Calculated properties

Co [Fm-3m], (311) surface, 13.8 Å film; PET-OMat-S (machine-learned potential); surface energy 2.6 J/m2; vs measured: Co (Fm-3m): mean surface energy 2.282 J/m² (high temperature, near melting point)
KCl [Immm], Cl-site O (O_Cl), under -1% of biaxial strain in the (110) plane, 1 in 16; r2SCAN+D3(BJ)-ATM; net spin moment of the cell 1 μB; largest spin moment on one atom 0.948 μB
TaGe2 [P6222], (0001) surface, 11.2 Å film; GGA-PBE (remark: doubtful: it includes the strain energy of another functional's geometry); surface energy 1.7 J/m2
MnWO4 [P2/c], (001) surface, 7.5 Å film; GGA-PBEsol; surface energy 1.2 J/m2